Calculated properties

Calculations on Na$_3$Ni$_2$O$_4$I [#11] with r²SCAN yield a ρ$_{calc}$ of 4.36 g/cm³, an E$_{hull}$ (compound itself excluded from the hull) of 121 meV per atom and a cohesive energy per atom of 3.81 eV atom⁻¹.

Calculations on K2AgNiF6 [Fm-3m] with r²SCAN yield a V/N of 14.4 Å³/atom.

With r²SCAN+rVV10, we obtain for CsNbCl$_3$ [#194] a ρ$_{calc}$ of 4.06 g/cm³ and a cohesive energy per atom of 4.11 eV atom⁻¹.

Calculations on CsCr$_3$As$_3$ [#11] with r²SCAN yield a net spin moment of 0.34 μB/atom.

Calculations on Co$_9$Ni [#166] with r²SCAN yield a V/N of 10.7 Å³/atom.

With r²SCAN+rVV10, we obtain for K3ErV2O8 [P-3m1] a ρ$_{calc}$ of 3.87 g/cm³ and an E$_{hull}$ (compound itself excluded from the hull) of -30 meV per atom.

With a fit to the RPA's screening (on r²SCAN's bands), we obtain for AgAuS [P21/m] a reciprocal screening length of 1.29 Å⁻¹.

Calculations on Sr$_2$FeHfO$_6$ [#148] with r²SCAN+U yield a calculated band gap E$_g$ of 0.58 eV.

With r²SCAN, we obtain for EuBe$_3$Al$_2$O$_7$ [#160] a net spin moment of 0.54 μB/atom.

Calculations on Ca$_3$SbN [#221] with HSE yield a calculated band gap E$_g$ of 1.10 eV.

Calculations on BaAl$_2$S$_4$ [#40] (wavelength: 1550) with crystal optics for second-harmonic generation (r²SCAN+rVV10's bands, shifted to HSE06's gap) yield a birefringence at 1550 nm of 0.083 and a min. phase-matched λ$_{2ω}$ of 412 nm.

With r²SCAN+rVV10, we obtain for SbAs$_3$Se$_6$ [#4] an E$_{hull}$ (compound itself excluded from the hull) of 20 meV per atom.

Calculations on TlCuS [#62] with HSE yield a calculated min. direct gap of 1.10 eV and a calculated band gap in the presence of spin-orbit coupling of 0.39 eV.

Calculations on Na$_2$MgGeO$_4$ [#7] with HSE yield a calculated min. direct gap of 5.26 eV.

With r²SCAN, we obtain for LaAgAu [#62] an incompressibility of 73 GPa.

Calculations on Rb$_2$AlS$_2$I [#12] with HSEsol yield a calculated band gap E$_g$ of 4.21 eV.